Calculated properties

compound  case  method  remark  bond length N-H (q = 0) [Å]  harmonic N–H stretching wavenumber in charge state 0 [cm-1]  N-H stretching-mode wavenumber including anharmonicity, charge state 0 [cm-1]  harmonic ν̃(N–D) for defect charge 0 [cm-1]  ν_anh(N-D), charge 0 [cm-1]
Si dangling bond (backed by three Si) with added NH2 near the interface of SiO2 on Si0.75Ge0.25(001) strained to Si  Si0.75Ge0.25 side of interface 2, d = 0.8 Å  r2SCAN  one site in one model; its depth differs with its charge; this method missed its lab check  1.010  3580  3438  2616  2539
an O vacancy with added NH near the interface of amorphous HfO2 on amorphous Al2O3  0.1 Å into the amorphous Al2O3 from interface 1  r2SCAN  one site in one model; this method missed its lab check  1.029  3330  3180  2433  2352
O vacancy with added NH near the interface of orthorhombic Hf0.5Zr0.5O2(100) on amorphous Al2O3  0.7 angstroms inside the Al2O3 (amorphous) from interface 1  r2SCAN  one site in one model; this method missed its lab check  1.020  3410  3246  2491  2403